Calculated properties

MACE-MPA-0 (machine-learned potential) gives NbZrSi2O8 (No. 115) (remark: without LO-TO splitting) a top optical phonon of 767 cm-1.